Compound & Case & Functional & Remark & ¹⁷O quadrupolar coupling constant C_Q [MHz] \\
\hline
melt-quenched amorphous InGaZnO$_4$ (quench rate 270 K/ps) & O atom (bonded to 3 Ga at 1.86 to 1.93 Å), sample 5, generated by quenching, no defect introduced & LAK on r2SCAN geometries & such values missed their lab check; a learned potential made the glass & 6.12 \\